Simulation summary

At the transition-state theory on RPBE with PBEsol's prefactor level, Ti/Nb(110), single adatom at a close-packed step (remark: the same calculation in r2SCAN+rVV10 missed its lab check on barriers; functionals disagree on its spin; the slab's magnetism may be an artefact) shows a rate per path of hopping on the terrace (25 °C) of 9.3e+09 s⁻¹ and a rate per path of hopping on the terrace (100 °C) of 2.6e+10 s⁻¹.
According to r2SCAN+rVV10, polar orthorhombic ZrO2 (space group Pca2₁) ((101) film, -1% biaxial strain, lowest-barrier unconstrained switching path found, 32 f.u.) has a volume per cation site (at the transition state) of 33.69 Å³ and a computed band gap (at the transition state) of 4.80 eV.
At the RPBE//rev-vdW-DF2 level, the reaction CH3CH2I* → CH2CH2I* + H* on Rh(111) precovered with 3.0 CH2CHCH2 per nm² (1.01 nm² cell) (remark: not checked against measurements; the layer rearranges into a higher form than its reference, and a lower one may exist; an adsorbed state may be short-lived) shows a reaction energy (each species adsorbed separately) of 1.08 eV.
According to PBE0-D3(BJ)/SMD//B3LYP-D4, the aqueous cleavage of the Sn-O bond of Sn(CH3)(OH)2-OSn(OH)2CH3 (a cluster model of a tin-oxo resist) by F⁻ (3 added explicit waters, c(etchant) = 1 mol/L, via initial addition of the new group to the metal) (remark: this method missed its lab check; includes the metal's uptake of water; the metal may hold too few waters; forms with a further bridge, which can be much lower, were left out) has a Gibbs energy of the reactant complex relative to the separated reactants (25 °C) of 7.1 kJ/mol and a Gibbs energy of the product complex relative to the separated reactants (25 °C) of -5.1 kJ/mol.
At the RPBE on r2SCAN geometries level, one impact of a neutral 15 eV Ar atom on bare (0001) surface of β-Si3N4 in a reconstructed form (incident along the surface normal, impact point 0.1 Å from the centre of the widest gap among the topmost atoms, path 0.24 Å from N at 1.7 Å below the top and 1.54 Å from Si at 1.9 Å below the top, substrate at 0 K, snapshot at maximum force on the projectile) (remark: not checked against measurements; one trajectory, not a mean) shows a potential energy (relative to the slab at rest and the projectile far away) of 6.70 eV.
At the DFT-r2SCAN level, an O atom (bonded to 2 In and 1 Ga; 2.85 Å from the defect) at an O vacancy with one H 2.3 Å away (charge -1; as H on metal; the missing O was bonded to 1 In and 3 Ga; the metals nearest to the vacant site are Ga at 1.6 Å, Ga at 1.7 Å, Ga at 2.3 Å, In at 2.7 Å and Ga at 3.3 Å) in a-InGaO (In:Ga = 1:2) (remark: not checked against measurements; a learned potential made the glass; metals trap two of the electrons, and in HSE06 such forms are almost never as stable as charge +1; without the cell's charged background, about 0.2 eV higher per unit of positive charge; with the core hole its sign may differ) shows an initial-state O 1s binding-energy shift (relative to its element's mean in the defect-free film) of -0.72 eV and an initial-state O 1s binding-energy shift (relative to the same atom without the defect) of -0.11 eV.
At the r2SCAN+rVV10 level, a gain peak (mostly the antisymmetric C-H stretch of CH3 bonded to C; the lower in wavenumber of 2 such) in the infrared difference spectrum (after less before, reacting groups only, field normal to the surface, 20 cm-1 line width) of the step Si-H* + Hf(MeCp)2Me(OMe) → Si-Hf(MeCp)2(OMe)* + CH4 on hydrogen-terminated silicon (100)-(2×1) with one hydrogen atom at each end of every dimer (cell area 1.2 nm²) (remark: the product may have lower forms) shows a harmonic wavenumber of 3076 cm-1.
At the r2SCAN+rVV10 on rev-vdW-DF2 geometries level, an ordered monolayer of the phosphonic acid C11H25O3P (R-PO(OH)2 → RPO3H* + ½ H2, R = undecyl) on clean Au(111) (3.92 molecules per square nanometre, with 2 in the computational cell) (remark: this kind of calculation missed its lab check; such changes were mostly too negative; without the herringbone reconstruction) shows a change in work function on coating of -0.46 eV.
At the DD-r2SCAN level, a titanium atom occupying a hafnium lattice site neighboring lithium at an interstitial site in monoclinic hafnium dioxide (spin state with total moment 1 μB for defect charge +2 and 0 μB for defect charge +1) (remark: the same atoms are lower as another defect; from an extrapolated curve; such values missed their lab check) shows a relaxation energy (charge +2, from the geometry of charge +1) of 1.21 eV and a Huang Rhys factor (charge +2, from the geometry of charge +1) of 35.
At the r2SCAN+rVV10 on rev-vdW-DF2 geometries level, an ordered monolayer of the carboxylic acid C7H5F9O2 (R-COOH → RCOO* + H*, R = 1H,1H,2H,2H-perfluorohexyl, H* on a surface anion) on bare monoclinic WO3(001) (remark: this kind of calculation missed its lab check; at one density or more, protons moved, so the layer isn't quite the equation's product) shows a packing density with the lowest energy per molecule (out of 1.84 and 3.69) of 3.69 molecules/nm².
At the ωB97M-V//ωB97X-D3(BJ) level, Ru(cymene)(tmm) + CH3 → Ru(cyclo[C(CH(CH2)(CH3))CHCHC(CH3)CHCH])(tmm) + CH4 in the gas phase (cymene: p-cymene, tmm: trimethylenemethane) (remark: this method missed its lab check on transition metals' reaction enthalpies) shows a reaction enthalpy at 298 K of -15.4 kJ/mol, a Gibbs energy of reaction at 100 °C and 1 bar of -14.9 kJ/mol, a Gibbs energy of reaction at 200 °C and 1 bar of -14.8 kJ/mol, a Gibbs energy of reaction at 300 °C and 1 bar of -14.6 kJ/mol and a Gibbs energy of reaction at 400 °C and 1 bar of -14.4 kJ/mol.
According to r2SCAN+rVV10, planar-constrained hexagonal h-Al0.67Sc0.33N with 2.08% of the cations replaced by Zn and 2.08% by Si (no applied stress, one SQS realization with cell contents Al30Sc16SiZnN48) has a volume per cation site of 21.80 Å³ and a c/a ratio of 1.249.
According to PBEsol ΔSCF on r2SCAN geometries, Al on Ti's site next to interstitial H in tetragonal SrTiO3 in I4/mcm (charge 0, atom: Al with 6 O at 1.86 to 1.95 Å, part of the defect) (remark: such values missed their lab check, which had only other elements) has a core-level Al 2p binding-energy shift (relative to Al on Ti's site at charge -1) of 0.06 eV.
According to DD-r2SCAN, a phosphorus atom occupying a silicon lattice site in disilicon dinitride oxide (Si2N2O) in Cmc21, no. 36 (spin state with total moment 0 μB for defect charge +1 and 1 μB for defect charge 0) (remark: one charge is never the lowest (negative U); the carrier changes its orbital on the way; such barriers missed their lab check, and real ones can be far lower) has a classical capture barrier from the configuration-coordinate curves (hole capture at charge 0) of 1.69 eV.
According to optB88-vdW//rev-vdW-DF2, SiHCl3 adsorbed on Si-terminated TaSi2(10-12) precovered with 6.5 I per nm² (1.53 nm² cell) (remark: the same calculation in rev-vdW-DF2 missed its lab check on clean surfaces; the surface itself rearranges; an adsorbed state may be short-lived; the search may have missed a lower arrangement of the layer) has an adsorption energy (negative if bound) of -0.46 eV and a change in adsorption energy from the clean surface (positive if weaker) of 0.05 eV.
At the PBE0-D3(BJ)//ωB97X-D3(BJ) level, the gas-phase silylation Co(tmeda)Cl2 + SiH2Cl2 → Co(SiHCl2)(tmeda)Cl + HCl (tmeda: tetramethylethylenediamine) (remark: not checked against measurements) shows a reaction enthalpy at 298 K of 103.8 kJ/mol.